First-principles data

We ran r2SCAN+SOC on PdNb2S6 [C2/m] and found that its near-Fermi-level density of states (DOS, window half-width ≈ 0.4 eV) is 0.135 states/eV per atom.
We ran HSE06 on BeTe [F-43m] and found that its computed widest band gap in the vicinity of the Fermi level is 2.656 eV and its computed HOMO-LUMO gap is 2.656 eV. Experimentally, it has a band gap of 2.8 eV (indirect).
When the (0001) surface of EuCd2Sb2 [P-3m1] (14.9 Å film) is calculated with LDA (remark: doubtful: it includes the strain energy of another functional's geometry), the specific surface energy is 0.48 J/m².
When a 2D form of Hf2TiS4Se2 [C2/m] (thickness 1 layer) is calculated with r2SCAN+D3(BJ), the cleaving energy is 0.35 J/m².
When Cu incorporated on the W sublattice (Cu_W) in scheelite-type BaWO4 (1 out of 4) is calculated with r2SCAN+rVV10, the total magnetic moment per cell is 5 Bohr magnetons and the largest local magnetic moment (spin contribution) is 1.109 Bohr magnetons.
We ran GGA-PBEsol on MgCdCoAs2O8 [P1] and found that its total magnetic moment per atom is 0.23 μ_B/atom.
We ran r2SCAN+rVV10 on Mg11ScB4N12 [Cm] (large pair separation) (remark: doubtful) and found that its energy change ΔE on forming the pair from isolated defects is -0.284 eV.
When the Ni2CuAl (110) surface [Pmmm] (d_slab = 4.1 Å) is calculated with PBEsol+DMFT, the computed E_gap is 0.00 eV.
When SrMgPdSi2 [I-4m2] is calculated with r²SCAN, the enthalpy of formation is -0.58 eV atom⁻¹.
We ran MVS on Pb incorporated on the In sublattice (Pb_In) (site 1 of 2) in bixbyite In2O3 [Ia-3] (1 out of 16) and found that its computed widest band gap in the vicinity of the Fermi level is 1.556 eV and its computed HOMO-LUMO gap is 0.000 eV. Measurements on undoped In2O3 (cubic bixbyite, Ia-3) find an optical gap of 3.75 eV.
We ran HSE06 on a neutral Si vacancy (V_Si) (9-fold site) in TaReSi [P31m] (27-site supercell, all Δμ = 0 relative to the elemental phases) (remark: doubtful: it includes the strain energy of another functional's geometry) and found that its energy of formation is 1.33 eV.
We ran GGA-PBEsol on a neutral Si vacancy (next to 1 Co, 3 Ni, 3 Pt and 3 Si) in CoPtNiSi3 [R3m] (24-atom cell, from the pure elements) and found that its energy of formation is 2.43 eV.
We ran OFR2 on neutral Ti on the Si site (Ti_Si) (site 1 of 2) in Ti2Nb8Ge3Si3 [P1] (cell size N_atoms = 32) and found that its near-Fermi-level density of states (DOS, window half-width ≈ 0.4 eV) is 0.686 states/eV per atom.
When a neutral Al vacancy (12-fold site) in CaMn4Al8 [Immm] (26-atom cell) is calculated with PBEsol+DMFT, the max. long-lived d moment (PM state) is 2.070 Bohr magnetons and the instantaneous d-shell moment (maximum over sites) is 2.707 Bohr magnetons.
When the Ti4NbCo5 (110) surface [P4/mmm] (d_slab = 8.2 Å) is calculated with r²SCAN (remark: doubtful), the near-Fermi-level density of states (DOS, window half-width ≈ 0.2 eV) is 0.644 states/eV per atom, the degree of spin polarisation around EF is 26.28 % and the largest local magnetic moment (spin contribution) is 1.567 Bohr magnetons.
We ran r²SCAN on the Hf3Ge2 (101) surface [P4/mbm] (d_slab = 8.1 Å) and found that its near-Fermi-level density of states (DOS, window half-width ≈ 0.2 eV) is 0.709 states/eV per atom.